{"compound": "La5Pt3", "space_group": "P63/mcm", "method": "DFT-r2SCAN", "hyperbolic bandwidth [eV]": 0.00, "mean interband ε″ (800–2500 nm)": 56}
{"compound": "rhombohedral Nb2W5", "space_group": "R-3m", "method": "DFT-r2SCAN", "hyperbolic bandwidth [eV]": 0.00, "mean interband ε″ (800–2500 nm)": 34}
{"compound": "Sr2IrIn", "space_group": "Amm2", "method": "DFT-r2SCAN", "hyperbolic bandwidth [eV]": 0.13, "mean interband ε″ (800–2500 nm)": 25}
{"compound": "orthorhombic Ni2Zn9Zr3", "space_group": "Immm", "method": "DFT-r2SCAN", "hyperbolic bandwidth [eV]": 0.00, "mean interband ε″ (800–2500 nm)": 43}
{"compound": "monoclinic AuSnSr2", "space_group": "P21/m", "method": "DFT-r2SCAN", "hyperbolic bandwidth [eV]": 0.23, "mean interband ε″ (800–2500 nm)": 15}
{"compound": "tetragonal Bi3La2O2Sr4", "space_group": "I4/mmm", "method": "r2SCAN+rVV10", "hyperbolic bandwidth [eV]": 0.46, "mean interband ε″ (800–2500 nm)": 1.5}
{"compound": "monoclinic AgAlSr2Zn6", "space_group": "C2/m", "method": "DFT-r2SCAN", "hyperbolic bandwidth [eV]": 0.00, "mean interband ε″ (800–2500 nm)": 49}
{"compound": "orthorhombic In2Mg8Zn", "space_group": "Immm", "method": "DFT-r2SCAN", "hyperbolic bandwidth [eV]": 0.00, "mean interband ε″ (800–2500 nm)": 51}
{"compound": "tetragonal HgPa3", "space_group": "P4/mmm", "method": "DFT-r2SCAN", "hyperbolic bandwidth [eV]": 0.00, "mean interband ε″ (800–2500 nm)": 66}
{"compound": "orthorhombic Bi3In3Sr2", "space_group": "Pmmm", "method": "r2SCAN+rVV10", "hyperbolic bandwidth [eV]": 0.00, "mean interband ε″ (800–2500 nm)": 57}
{"compound": "tetragonal AuIrLaSn2", "space_group": "P4/nmm", "method": "DFT-r2SCAN", "hyperbolic bandwidth [eV]": 0.00, "mean interband ε″ (800–2500 nm)": 28}
{"compound": "tetragonal Ir3Si4Sr2Zn", "space_group": "P-4m2", "method": "DFT-r2SCAN", "hyperbolic bandwidth [eV]": 0.00, "mean interband ε″ (800–2500 nm)": 43}
{"compound": "orthorhombic CuLa2Zn3", "space_group": "Pmm2", "method": "DFT-r2SCAN", "hyperbolic bandwidth [eV]": 0.00, "mean interband ε″ (800–2500 nm)": 44}
{"compound": "tetragonal In8La", "space_group": "I4/mmm", "method": "DFT-r2SCAN", "hyperbolic bandwidth [eV]": 0.00, "mean interband ε″ (800–2500 nm)": 89}
{"compound": "tetragonal CaFeO4Sr", "space_group": "I4mm", "method": "r2SCAN+U", "hyperbolic bandwidth [eV]": 0.95, "mean interband ε″ (800–2500 nm)": 1.8}
{"compound": "tetragonal CuIn2La", "space_group": "I4/mmm", "method": "DFT-r2SCAN", "hyperbolic bandwidth [eV]": 0.00, "mean interband ε″ (800–2500 nm)": 48}
{"compound": "La3Mg3Ni2", "space_group": "C2/m", "method": "DFT-r2SCAN", "hyperbolic bandwidth [eV]": 0.00, "mean interband ε″ (800–2500 nm)": 38}
{"compound": "monoclinic La3Ni2Zn4", "space_group": "C2/m", "method": "DFT-r2SCAN", "hyperbolic bandwidth [eV]": 0.00, "mean interband ε″ (800–2500 nm)": 46}
{"compound": "tetragonal FeSb2", "space_group": "I4/mcm", "method": "DFT-r2SCAN", "hyperbolic bandwidth [eV]": 0.00, "mean interband ε″ (800–2500 nm)": 52}
{"compound": "Ho2NiAs2", "space_group": "P63/mmc", "method": "DFT-r2SCAN", "hyperbolic bandwidth [eV]": 0.14, "mean interband ε″ (800–2500 nm)": 14}
{"compound": "Hf4SbAs2P", "space_group": "P-6m2", "method": "DFT-r2SCAN", "hyperbolic bandwidth [eV]": 0.00, "mean interband ε″ (800–2500 nm)": 39}
{"compound": "orthorhombic CuNi2Sr2", "space_group": "Immm", "method": "DFT-r2SCAN", "hyperbolic bandwidth [eV]": 0.00, "mean interband ε″ (800–2500 nm)": 27}
{"compound": "tetragonal In2NiSc", "space_group": "I4/mmm", "method": "DFT-r2SCAN", "hyperbolic bandwidth [eV]": 0.00, "mean interband ε″ (800–2500 nm)": 40}
{"compound": "Ba3Au2In3", "space_group": "Cmcm", "method": "DFT-r2SCAN", "hyperbolic bandwidth [eV]": 0.00, "mean interband ε″ (800–2500 nm)": 28}
{"compound": "orthorhombic HfMgZn3", "space_group": "Cmcm", "method": "DFT-r2SCAN", "hyperbolic bandwidth [eV]": 0.00, "mean interband ε″ (800–2500 nm)": 43}
{"compound": "tetragonal Ba2Ga", "space_group": "I4/mmm", "method": "r2SCAN+rVV10", "hyperbolic bandwidth [eV]": 0.00, "mean interband ε″ (800–2500 nm)": 22}
{"compound": "tetragonal IrMnZr2", "space_group": "P4/mmm", "method": "DFT-r2SCAN", "hyperbolic bandwidth [eV]": 0.00, "mean interband ε″ (800–2500 nm)": 32}
{"compound": "monoclinic La3Pd2Zn4", "space_group": "C2/m", "method": "DFT-r2SCAN", "hyperbolic bandwidth [eV]": 0.00, "mean interband ε″ (800–2500 nm)": 49}
{"compound": "MgCu5", "space_group": "Cmmm", "method": "DFT-r2SCAN", "hyperbolic bandwidth [eV]": 0.00, "mean interband ε″ (800–2500 nm)": 12}
{"compound": "orthorhombic Ag2Ga9Mg3", "space_group": "Immm", "method": "DFT-r2SCAN", "hyperbolic bandwidth [eV]": 0.00, "mean interband ε″ (800–2500 nm)": 64}
{"compound": "orthorhombic AlRu4Sc3", "space_group": "Pmmm", "method": "DFT-r2SCAN", "hyperbolic bandwidth [eV]": 0.00, "mean interband ε″ (800–2500 nm)": 35}
{"compound": "rhombohedral Sc3Se8Y5", "space_group": "R-3m", "method": "DFT-r2SCAN", "hyperbolic bandwidth [eV]": 0.00, "mean interband ε″ (800–2500 nm)": 3.9}